Within DFT (LDA), a sheet of indium monoselenide (InSe) (-1.5% biaxial strain in its plane) is found to have an electron band mass of 0.17 m_e. trigonal ScTaS2 (P-3m1, No. 164) (+4.5% biaxial strain in the (11-20) plane) was studied in optB86b-vdW (remark: doubtful), where its DOS near EF (about ±0.2 eV) equals 0.248 states/eV per atom and its average vF equals 3.152 10⁵ m/s. rhombohedral Cd3CoC4O12 (R-3, No. 148) was studied in PBE+U, where its maximum local spin moment equals 2.760 Bohr magnetons. Within DFT-PBEsol, B2 CaCd is found to have a DOS near EF (about ±0.2 eV) of 0.642 states/eV per atom and an average vF of 7.032 10⁵ m/s. Within DFT-PBEsol, cubic SrBi3 (Pm-3m, No. 221) (on the lattice of CaBi3) is found to have an incompressibility of 58 GPa. Within DFT-PBE, cubic SrHg (Pm-3m, No. 221) is found to have a density ρ of 7.402 g/cm^3, an average nearest-neighbor distance of 3.476 angstrom, a cell parameter a of 4.014 angstrom and a mean Hg-site bond distance (CN = 8) of 3.476 angstrom. In the lab, SrHg (Pm-3m) shows a = 3.93 Å (CsCl type). A sheet of HfTaSe2Te2 (on the lattice of HfVSe2Te2) was studied in DFT-PBE, where its average nearest-neighbor distance equals 2.690 angstrom, its vertical distance between the top and bottom atoms equals 3.494 angstrom and its mean Ta-site bond distance (CN = 6) equals 2.719 angstrom. hexagonal SiSn (P63/mmc, No. 194) was studied in DFT-PBE, where its calculated smallest valence-to-conduction band gap at the same k-point equals 0.218 eV. orthorhombic Ru11Rh (Amm2, No. 38) (+1.2% biaxial strain in the (010) plane) was studied in PET-OMat-S (machine-learned potential), where its atomic volume equals 14 A^3/atom. TiMo3 (Pm-3n) was studied in MACE-MPA-0 (machine-learned potential), where its wavenumber of the lowest-lying optical phonon at the Brillouin zone centre (negative if imaginary) equals 71.05 cm-1. Within DFT-PBEsol, ScYAl2O6 (P4/mmm) is found to have a density ρ of 4.868 g/cm^3, an average nearest-neighbor distance of 1.966 angstrom, a cell parameter a of 3.645 angstrom, a unit-cell parameter c of 7.287 angstrom and a mean Sc-site bond distance (CN = 12) of 2.563 angstrom. Within DFT-r2SCAN, tetragonal AlBN2 (P-4m2, No. 115) is found to have an electron band mass of 0.41 m_e.